Simulation summary

- interstitial H in a TiN(001)/a-ZrO2/TiN(001) stack, 8.4 Å from the electrode surface plane at interface 1, inside amorphous ZrO2, 8.6×10¹³ cm⁻²: DFT-HSE06 (remark: one site in one model) defect-to-electrode electron transfer (Bader charge analysis) 0.01, shortest interatomic distance from the H atom to a bonded neighbor, Zr 1.98 Å, Q_Bader(H) -0.56 e